- Y3ONS2 [C2/m, monoclinic], vacancy on the Y sublattice, atomic position 4i: 0.2, 0, 0.67: r²SCAN with HSE06 band edges unpaired electron count at charge -3 0.00
- ScZn2 [P6_3/mmc, hexagonal], (10-11) facet, ScZn termination above Zn: r2SCAN meta-GGA work function φ 3.82 eV
- Mg3MoN4 [Pmn2_1, orthorhombic], (110) facet, Mg termination above N and Mg: r2SCAN meta-GGA offset of occupied surface levels above the VB edge 0.11 eV, half the trace of the surface stress tensor (tensile positive) -0.5 N/m
- SrAs [P-62m, hexagonal], P-for-As substitution, Wyckoff site 2e at 0, 0, 0.3, growth conditions giving the lowest defect formation energy: r²SCAN+rVV10 with HSE06 band edges formation energy E_f of the defect with charge 0 for a Fermi level at the top of the valence band 0.07 eV, formation energy E_f of the defect with charge -1 for a Fermi level at the top of the valence band 1.12 eV
- MgZnCoF6 [P-31c, trigonal], (11-20) facet, 3 F termination above MgZnCo, from the bulk band edges: HSE06 hybrid DFT VBM depth below vacuum 8.24 eV
- tetragonal U3Si, (110) facet, 4 U termination above U and, on the other side, U termination above 2 Si: r2SCAN meta-GGA mean surface energy γ 1.60 J m-2, mean direction-averaged surface stress (tensile positive) 1.5 N/m
- Cu2HfIn [Fm-3m], (111) surface, ending in Cu over Hf and, on the other side, ending in In over Cu: r2SCAN meta-GGA mean surface energy γ 1.69 J m-2, mean direction-averaged surface stress (tensile positive) 2.7 N/m
- Cu2BeSiS4 [I-42m, tetragonal], vacancy on the Cu sublattice, in the growth environment that most promotes this defect: r²SCAN with HSE06 band edges defect formation energy with EF halfway between the VBM and CBM -0.14 eV
- Y3AlO6 [Cmc2_1, orthorhombic], vacancy on the O sublattice, 8b position, fractional coordinates 0.16, 0.02, 0.27: r²SCAN with HSE06 band edges double donor level (+2/+1) above Ev 3.36 eV, double donor level (+2/+1) below Ec 2.71 eV, donor level (+1/0) above Ev 4.36 eV, donor level (+1/0) below Ec 1.71 eV, acceptor level (0/-1) above Ev 5.53 eV, acceptor level (0/-1) below Ec 0.55 eV
- α-quartz GeO2, defect pair of a F-for-O substitution and an Y-for-Ge substitution: HSE06 hybrid DFT (remark: the host may rearrange around F_O–Y_Ge(+2); shallow levels aren't counted) maximum stable charge 2 e
- imiterite (Ag2HgS2) [P21/c]: r2SCAN meta-GGA formation energy -0.16 eV/atom
- LaAgOTe [P4/nmm, tetragonal], excess electron self-trapped as a small polaron: r2SCAN meta-GGA (remark: no self-trapped carrier was found) energy gain upon self-trapping 0.00 eV